Calculated properties

Compound	Space group	System	Theory	Remark	Result
Li2SnGeS4	Cm	neutral Sn interstitial, 32-atom cell, from the pure elements	r2SCAN meta-GGA	-	ΔEf 2.5 eV
monoclinic scandium hafnium titanium oxide Sc4HfTiO10	Cm	substitutional Cd impurity at the Sc site (CdSc) (site 1 of 4), 1/12 substitution	DD-r2SCANH	doubtful	theoretical widest band gap in the vicinity of the Fermi level 3.138 eV
V2SiO5	I41/amd	Cd substituting for V, 1 in 8	DFT (PBEsol)	-	substitutional energy 2.4 eV
monoclinic In4Al4P5Sb3	Pm	substitutional Ge impurity at the P site (GeP) (site 4 of 5), 1/10 substitution	HSE06 hybrid DFT	-	theoretical widest band gap in the vicinity of the Fermi level 0.592 eV; theoretical occupied-unoccupied gap 0.000 eV
ZrTa3W8	P3m1	-	HISS	-	D(E) averaged from about 0.4 eV below to about 0.4 eV above EF 0.415 states/eV per atom; E_mix (ref. TaW2 and ZrW2, both P63/mmc) -10.87 meV/atom
MgMnSn4	Fmmm	Cu substituting for Mn, 1 in 4	HSE06 hybrid DFT	doubtful: it includes the strain energy of another functional's geometry	substitutional energy 0.1 eV
triclinic ZnCd4S4Se	P1	-	HSE06 hybrid DFT	-	V/N 25 Å3/atom
monoclinic Mo2S2SeTe	C2/m	freestanding sheet, 1-layer slab	optB86b-vdW	doubtful	electron affinity (EA) 3.7 eV
Mg2SnSiAs4	I-4	-	DFT-LDA	-	V/N 25 Å3/atom
trigonal CsNaPH	P3m1	-	r2SCAN meta-GGA	-	V/N 28 Å3/atom
tetragonal hafnium tantalum nitride HfTaN	P4/nmm	substitutional Bi impurity at the Ta site (BiTa), 1/8 substitution	DFT (PBEsol)	-	substitutional energy 3.0 eV
monoclinic lanthanum nickel phosphide LaNi8P2	C2/m	neutral Ni vacancy (VNi) (next to 9 Ni and 2 P), 33 atoms per supercell, pure elements as reference	r2SCAN+rVV10	-	ΔEf 1.2 eV
monoclinic NbSe2I2	C2/m	freestanding sheet, 2 ML	r2SCAN+D3(BJ)	-	electron affinity (EA) 4.1 eV
CdHgZn3Te5	Cm	neutral Hg interstitial, 30-atom cell, from the pure elements	DFT-LDA	doubtful: it includes the strain energy of another functional's geometry	ΔEf 1.2 eV
MoNi2Si2	P4/mbm	-	DFT (PBEsol)	-	theoretical energy band gap 0.0 eV
Sc3Ni4Ge2Si2	Immm	-	DFT-LDA	-	D(E) averaged from about 0.4 eV below to about 0.4 eV above EF 0.530 states/eV per atom
monoclinic indium gallium antimonide InGa5Sb6	P2	substitutional Ti impurity at the Ga site (TiGa) (site 2 of 3), 1/10 substitution	B3PW91	-	theoretical widest band gap in the vicinity of the Fermi level 1.018 eV; theoretical occupied-unoccupied gap 1.018 eV; M_tot per cell 1 Bohr magnetons; highest spin magnetic moment among all atomic sites 0.906 Bohr magnetons
monoclinic indium gallium antimonide In2GaSb3	C2/m	-	PET-OMAD-S (machine-learned potential)	-	bulk modulus B0 43 GPa
monoclinic In2Ga2S3Se	Cm	-	DFT-LDA	-	average electron effective mass 0.13 m0
cubic barium boride BaB6	Pm-3m	neutral interstitial B (B(i)), 28-atom cell, B-rich growth conditions	PET-OMat-S (machine-learned potential)	-	ΔEf 3.6 eV
tetragonal silver indium aluminum telluride AgIn4AlTe8	P-42m	-	DFT-LDA	-	Voigt–Reuss–Hill shear modulus 16.08 GPa; VRH Young's modulus 41.99 GPa; stiffness matrix element C11 50.38 GPa; stiffness matrix element C12 28.63 GPa
cubic strontium aluminum oxide Sr3AlO	Pm-3m	neutral Sr vacancy (VSr), simulation box of 40 atoms	optB88-vdW	-	D(E) averaged from about 0.4 eV below to about 0.4 eV above EF 0.725 states/eV per atom
rhombohedral copper aluminum fluoride CuAlF6	R-3	neutral H at an interstitial site (H(i)), simulation box of 32 atoms	r2SCAN meta-GGA	-	reflectance (589 nm) 12.84 %; 589 nm refractive index 2.039; absorption index k at 589 nm 0.349; 193 nm refractive index 1.124; absorption index k at 193 nm 0.075
tetragonal intermetallic BaMg2AgIn	I4mm	neutral In vacancy (VIn), 45 atoms per supercell, pure elements as reference	r2SCAN meta-GGA	-	ΔEf 0.9 eV